First-principles data

PBE run on HfTi2SnS8 [C2/m] finished: formation energy = -1.1 eV/atom
PBEsol run on LaAlO3 [P3m1] finished: formation energy = -2.9 eV/atom [expt.: La2Al2O6 (R-3c): formation enthalpy -3588 kJ/mol (298 K)]